Task: estimate the PBEsol result for BiGe₂SbSe₃Te₂ [Cm, No. 8].
Answer: average distance d_avg from Te to the 4 nearest atoms 2.959 Å and average distance d_avg from Se to the 4 nearest atoms 2.847 Å

Task: estimate the PBEsol result for S₂Se₃TeZn₆ [P2, No. 3].
Answer: average distance d_avg from Te to the 4 nearest atoms 2.610 Å and average distance d_avg from S to the 4 nearest atoms 2.385 Å

Q: What does PBE give for GeSb₂Se₂SnTe₃ [Cm, No. 8]?
A: The average distance d_avg from Te to the 4 nearest atoms is 3.036 Å and the average distance d_avg from Se to the 4 nearest atoms is 2.938 Å.

Q: What does PBE give for Ba₂O₈TeW [I4̄, No. 82] (remark: doubtful)?
A: The average distance d_avg from Te to the 4 nearest atoms is 1.835 Å.

Q: What does PBE give for GeSb₂SnTe₅ [Cm, No. 8]?
A: The average distance d_avg from Te to the 4 nearest atoms is 3.070 Å.

Q: What does PBE give for Ag₄Ga₄S₆SeTe [P1, No. 1]?
A: The average distance d_avg from Te to the 4 nearest atoms is 2.688 Å.

Q: What does PBEsol give for ordered ZnTe₀.₅Se₀.₅ [Cm, No. 8]?
A: The average distance d_avg from Te to the 4 nearest atoms is 2.608 Å.

Task: estimate the PBE result for Cd₆S₄SeTe [C222, No. 21].
Answer: average distance d_avg from Te to the 4 nearest atoms 2.804 Å